Computed values

## monoclinic intermetallic TiCuZn11 (C2/m, No. 12)
r2SCAN meta-GGA results
ΔH_f: -0.1 eV/atom

## monoclinic intermetallic Ba3SrAg (P2_1/m, No. 11)
r2SCAN meta-GGA results
ΔH_f: -0.1 eV/atom

## monoclinic intermetallic Ag8Au2Zn (C2/m, No. 12)
r2SCAN meta-GGA results
ΔH_f: 0.0 eV/atom

## monoclinic thallium copper cadmium fluoride (Tl3Cu2CdF9) (C2, No. 5)
r2SCAN+U results
ΔH_f: -2.0 eV/atom